Simulation summary

| crystal | space group | functional | cell volume per atom [Å3/atom] |
|---|---|---|---|
| trigonal ordered MgS0.5Te0.5 | P3m1 | vdW-DF3-opt2 | 27.9 |